ZrO2 (space group Pca21), (100) surface, 10.5 Å film by TPSS → electron affinity 3.44 eV [measured: ZrO2 (phase not stated): electron affinity 2.07 eV]
Ge3C(11-20) surface (space group P3m1), thickness t = 7.2 Å by revPBE+D3(BJ) → electron affinity 4.30 eV
CdSe, (110) surface slab, ~13 Å thick by MS2 → electron affinity 4.50 eV
La2O2Se(11-20) surface (space group P-3m1), thickness t = 6.1 Å by PBE+D3(BJ) → electron affinity 1.89 eV
ordered CdS0.5Se0.5(1 0 0) surface (space group Pmn21), thickness t = 8.3 Å by LDA → electron affinity 4.49 eV
Ga2Al2P3As(0 1 0) surface (space group Cm), thickness t = 3.9 Å by WC → electron affinity 3.65 eV
Al2In2BP5(0 1 0) surface (space group Cm), thickness t = 7.7 Å by LDA → electron affinity 4.40 eV
Li3GaAl2O6 (space group C2/m), (100) surface, 4.3 Å film by revPBE → electron affinity 2.04 eV